First-principles data

rev-vdW-DF2 run on CCHCHCO* + O* → CCCHCO* + OH* step on the (110) surface of Mo (remark: this method missed its lab check) finished: E_act vs. separately adsorbed reactants = 2.04 eV
rev-vdW-DF2 run on AlH3Cl* + RuCl3* → RuHCl3* + AlH2Cl* on Ru(0001) (remark: this method missed its lab check; only an estimate, as no saddle converged) finished: E_act vs. separately adsorbed reactants = 0.56 eV